Computed values

Within RPBE//rev-vdW-DF2, the reaction Si2H6* → 2 SiH3* on Mo(110) precovered with 2.3 (Cp) per nm² (1.75 nm² cell) (remark: an adsorbed state may be short-lived; it may split as it lands; the path may rise further; only an estimate, as no saddle converged; the reactant is unbound in this method, so this means little) is found to have an activation barrier from the adsorbed reactant of 0.30 eV.
Within RPBE//rev-vdW-DF2, the reaction Ir(C2H4)2(Cp)* → Ir(cyclo[CCHCHCHCH])(C2H4)2* + H* on Ir(211) precovered with 7.7 O per nm² (1.82 nm² cell) is found to have an activation barrier from the adsorbed reactant of 1.32 eV.